First-principles data

rev-vdW-DF2 run on reaction Ti(CH3)2Cp2* + H* → Ti(CH3)Cp2* + CH4* on Si-terminated TiSi(210) (axes b < c < a) finished: stretched Ti-C bond length in the TS geometry (bond breaking) = 2.48 Å, d(C–H) at the transition state for the incipient bond = 1.51 Å, imaginary frequency of the transition state (magnitude, rigid slab) = 1112 1/cm, net Bader charge of the adsorbate at the transition state = -0.03 e, E_ZPE(TS) − E_ZPE(IS) = -0.03 eV